First-principles data

Formula  Symmetry  Theory  Result
ZnRhF6  P-31c  DFT (r2SCAN)  ∂Eg/∂p -7.2 meV/GPa; computed hydrostatic deformation potential of the gap (dE_g/dlnV) 0.34 eV; computed change in the smallest direct energy gap per unit volumetric strain 0.66 eV; d(log moment)/d(log volume) 0.07; bulk modulus B 47.4 GPa
Zn2InO2(PO4)  C2/c  DFT (r2SCAN)  hole eff. mass (5° from a) 1.7 m_0; b-axis hole effective mass 2.2 m_0; mh* (5° from c*) 13 m_0
Fe2Pt2O7  Fd-3m  r2SCAN+U  ratio of bulk modulus to shear modulus 2.08; speed of sound (longitudinal) 6.49 km s⁻¹; transverse wave speed cT 3.51 km s⁻¹; average sound velocity 3.92 km s⁻¹; Debye temperature 534 K; κph,min 1.6 W/m·K
Na3CeU2Se6  C2/m  r2SCAN+rVV10  electron effective mass along a 0.31 m_0; electron effective mass along [010] 0.32 m_0; effective electron mass along c* 0.66 m_0